crystal  space group  case  functional  remark  mean electron mass [m_e]
Na2MoO4  Fd-3m  +1% uniaxial strain along [001], other dimensions held  DFT (PBEsol)  doubtful: the result may have an error that comes from the set-up or the analysis  4.41
strontium aluminum tantalate  No. 123  -  rev-vdW-DF2  -  0.43
LuAP  No. 161  biaxially strained by -0.8% in the (0001) plane  rSCAN  -  0.42
N2OTi2  No. 36  biaxially strained by +1.5% in the (010) plane  DFT (PBEsol)  -  0.99
CdS4Y2 thiospinel  -  -  DFT-LDA  doubtful: the differences between the cells may be largely numerical noise or rounding  0.21
h-BN  P63/mmc  -4.5% biaxial strain in the (0001) plane  GFN1-xTB (tight binding)  -  0.69
W2Mo2Se3STe4  -  sheet, +1% biaxial strain in its plane  r2SCAN meta-GGA  -  0.44
Sr2HfSnO6  I4/m  -  DFT-LDA  doubtful  0.49
Mo4SSe7  Pm  -  GFN1-xTB (tight binding)  doubtful: it relaxed to a cell whose proportions differ from the given one's by over 8%  1.00
ScB4N5  R3m  -  DFT (PBE)  -  2.79
NaGeI3  Pm-3m  -  r2SCAN meta-GGA  -  0.07
AlGa3N4  No. 156  +1.6% strain along the [0001] axis, no transverse cell relaxation  DFT (PBEsol)  -  0.20